Calculated properties

CsRbNbF6 (P-31c); r2SCAN; magnetisation 0.061 T
SrY3Ru (#51); r2SCAN; magnetisation 0.057 T; spin polarisation at Fermi level 26 %
Cr12P7 (P-6); r2SCAN; magnetisation 0.028 T; spin polarisation at Fermi level 18 %
Y2Si (#189); r2SCAN; magnetisation 0.30 T; spin polarisation at Fermi level 70 %